{"formula": "stack of two identically oriented MoSe2 monolayers gliding from the AbA BcB to the AbA CaC arrangement", "case": "at -4% biaxial strain, sites lettered from the bottom, anions in capitals", "xc": "rev-vdW-DF2", "remark": "not checked against measurements; sensitive to the choice of valence shells", "interlayer binding energy Eb [meV/Å^2]": 22.99, "interlayer sliding barrier [meV per unit cell]": 14.15, "lateral sliding barrier divided by the in-plane cell area [meV/Å^2]": 1.634, "maximum lateral force per unit area during interlayer sliding [MPa]": 453}
{"formula": "5-layer stack of WS2 in AbA CaC BcB CaC AcA stacking", "case": "sites lettered from the bottom, anions in capitals", "xc": "r2SCAN+rVV10", "remark": "not checked against measurements", "interlayer adhesion energy per interface [meV/Å^2]": 22.42, "potential step (top vacuum minus bottom vacuum) [mV]": 54.2, "vertical electric polarisation P_2D (upwards taken as positive) [pC/m]": 0.480}
{"formula": "stack of α-In2Se3 (fourfold side down), α-In2Se3 (fourfold side down) and α-In2Se3 (fourfold side up) (bottom to top) in AbBcA CaAbC BaCcB stacking", "case": "sites lettered from the bottom, anions in capitals", "xc": "r2SCAN+rVV10", "remark": "not checked against measurements; rough, as the gap is nearly or fully closed", "interlayer adhesion energy per interface [meV/Å^2]": 15.94, "potential step (top vacuum minus bottom vacuum) [mV]": -1079.3, "vertical electric polarisation P_2D (upwards taken as positive) [pC/m]": -9.556}
{"formula": "a 6-layer stack of WSe2 in AbA BcB AbA BcB AbA BcB stacking", "case": "sites lettered from the bottom, anions in capitals", "xc": "LDA", "remark": "not checked against measurements; the LDA lacks long-range dispersion", "interlayer adhesion energy per interface [meV/Å^2]": 12.43}